[r²SCAN] amorphous phase of InGaZnO4 (270 K/ps quench), O atom (bonded to 4 In; 3.60 Å from the defect) at interstitial H (charge +1; as a hydroxyl; nearest metals Zn at 2.4 Å, In at 2.6 Å, Ga at 2.6 Å, In at 2.8 Å and In at 2.9 Å) (remark: such values missed their lab check; a learned potential made the glass): ¹⁷O quadrupolar coupling constant C_Q = -3.75 MHz, quadrupolar asymmetry = 0.86
[ωB97M-V//ωB97X-D3(BJ)] the gas-phase protolysis TiBr4 + (CH3)3CNH2 → Ti((CH3)3CNH)Br3 + HBr (remark: this method missed its lab check on transition metals' reaction enthalpies): ΔrH(298 K) = 28.5 kJ mol⁻¹, reaction Gibbs free energy (T = 100 °C, p = 1 bar) = 30.3 kJ mol⁻¹, reaction Gibbs free energy (T = 200 °C, p = 1 bar) = 31.2 kJ mol⁻¹, reaction Gibbs free energy (T = 300 °C, p = 1 bar) = 32.0 kJ mol⁻¹, reaction Gibbs free energy (T = 400 °C, p = 1 bar) = 32.8 kJ mol⁻¹
[HISS] an O vacancy with added H near the interface of amorphous Al2O3 on amorphous InGaZnO4, 1.4 Å into the amorphous Al2O3 from interface 2 (remark: one site in one model; a nearby site is lower; a lower state of another sort isn't counted; a lower structure may be missing; the passivant doesn't stay bonded at the defect; includes a wider rearrangement of the stack; its depth differs with its charge; not checked against measurements): energy released on binding a free H atom, with the Fermi level at the valence-band maximum of amorphous InGaZnO4 = 5.62 eV, energy released on binding a free H atom, with the Fermi level at mid-gap of amorphous InGaZnO4 = 3.84 eV
[r2SCAN+rVV10] tetragonal (P4mm) PbTiO3(001) sandwiched between short-circuited Cr(001) electrodes, 17 cation-containing layers, PbO facing the electrodes, body-centred cubic Cr strained into registry with the film, atomically abrupt, monodomain (remark: not checked against measurements; carriers spilled into the film in r2SCAN+rVV10, so barriers and fields reflect a pinned band edge, not the interface): film-center-to-bulk ratio of out-of-plane polarization = 101 %